[r²SCAN+rVV10] Zn3MgS4 [P-43m]: density = 3.60 g cm⁻³, formation energy ΔEcp relative to the most competing phases = 27 meV atom⁻¹, cohesive energy of the solid = 3.52 eV per atom
[r²SCANh] Sn15Zn16TeO48 [R3]: formation energy from the elements = -1.71 eV per atom
[r²SCAN+rVV10] Nb16CsSi4Te16 [P4/m]: G-modulus = 14 GPa, elastic modulus = 37 GPa
[DFT (r2SCAN)] Ni2Mg3CaH8 [C2/c]: V/N = 10.2 Å³ per atom
[the study of doping limits (r²SCAN, against HSE06's band edges)] Ga4PtCs6S10 [P-1]: p-type doping limit above the VBM = 0.15 eV, n-type doping limit (E_CBM − EF) = 1.49 eV
[hybrid DFT (HSE06)] 4H-GaAs [P63mc]: computed energy band gap = 1.36 eV [expt.: GaAs (phase not stated): band gap 1.4 eV (direct, absorption edge)]
[DFT (r2SCAN)] PdCs2Si5Se4S8(100) surface [I4/mcm]: γ_surf = 0.07 J m-2
[DFT (r2SCAN)] Nb42Hf7Ge23 [Pm]: B0 = 178 GPa
[r²SCAN+rVV10] Tl3ScIn2Se6 [C2/m], (001) surface: γ_surf = 0.33 J m-2
[DFT (r2SCAN)] Zn(OH)F (zinc hydroxyfluoride) [Pnma], (101) facet: γ_surf = 0.56 J m-2
[the study of doping limits (r²SCAN, against HSE06's band edges)] La2Pd2O7 [Fd-3m]: p-type doping limit above the VBM = 0.25 eV, n-type doping limit (E_CBM − EF) = -0.62 eV
[DFT (r2SCAN)] W2Bi2O9(100) surface [Cmc2_1]: γ_surf = 0.86 J m-2